Within r²SCAN, CoGe in #191 is found to have a ratio of absorption cross-section to particle volume for a small sphere suspended in water at wavelengths of 400 to 700 nm of 18 μm²/μm³ and a ratio of absorption cross-section to particle volume for a small sphere suspended in water at wavelengths of 700 to 1350 nm of 3.2 μm²/μm³.

Within r²SCAN, La2Ni3AgGe4 in P-4m2 is found to have an optical dielectric constant (real part, 633 nm) of 1.2 and an ε″(633 nm) of 13.

MnBi4S7 in #12 was studied in r2SCAN+rVV10, where its Bi 6s orbital occupancy per atom equals 1.9, its VBM-referenced center of mass of the occupied Bi 6s partial DOS equals -10.48 eV, its Bi 6p orbital occupancy per atom equals 2.2, its Mn 3d orbital occupancy per atom equals 5.3, its VBM-referenced center of mass of the occupied Mn 3d partial DOS equals -2.95 eV and its S 3p orbital occupancy per atom equals 4.7.

Within r²SCAN, Ra2AlCmO5 in #11 is found to have an energy separation to the next valence band of the same spin of 0.06 eV.

Zn5Au5Cu2 in #12 was studied in r²SCAN, where its optical dielectric constant (real part, 633 nm) equals -15 and its ε″(633 nm) equals 9.1.

Within r²SCAN, ZnBaO2 in #62 is found to have an effective mass of electrons of 0.45 m_e.

Sn2GaAu4Sb in #10 was studied in r²SCAN, where its ratio of absorption cross-section to particle volume for a small sphere suspended in water at wavelengths of 400 to 700 nm equals 7.6 μm²/μm³ and its ratio of absorption cross-section to particle volume for a small sphere suspended in water at wavelengths of 700 to 1350 nm equals 1.7 μm²/μm³.

MgRhPtGa in F-43m was studied in r²SCAN, where its Ga 4p orbital occupancy per atom equals 2.5 and its occupied Ga 4p band center relative to the Fermi level equals -4.52 eV.

Within HSE, CaMo2O4 in Cmcm is found to have a highest Mo on-site moment magnitude within atom-centered spheres of 1.59 μ_B.

Within r²SCAN, Pt2ThSi2 in #129 is found to have an elastic stiffness C11 of 278 GPa, an elastic stiffness C12 of 108 GPa, an elastic stiffness C13 of 146 GPa, an elastic stiffness C33 of 274 GPa, an elastic stiffness C44 of 95.3 GPa and an elastic stiffness C66 of 44.9 GPa.

Within HSE, CaP in #187 is found to have a calculated E_gap of 0.95 eV.

IrCo3Sc2 in #166 was studied in r²SCAN, where its absorptive part of the interband relative permittivity at 0.5 eV equals 52, its absorptive part of the interband relative permittivity at 0.75 eV equals 54, its absorptive part of the interband relative permittivity at 1 eV equals 53, its absorptive part of the interband relative permittivity at 1.25 eV equals 40, its absorptive part of the interband relative permittivity at 1.5 eV equals 34 and its absorptive part of the interband relative permittivity at 2 eV equals 24.